DFT results

With r2SCAN on HSE06 geometries, we obtain for nitrogen on the boron site (NB) in zinc-blende boron nitride (charge -1, spin 1/2, about Cs symmetry, nucleus: B with 4 N at 1.55 to 1.61 Å, 3.11 Å from the atom with the most spin, mean of 2 alike) (remark: in a test radical the isotropic part was over 25% off the all-electron value) an isotropic ¹¹B hyperfine coupling a of 4.64 MHz and an axial ¹¹B hyperfine coupling b (A∥ = a + 2b) of 1.43 MHz.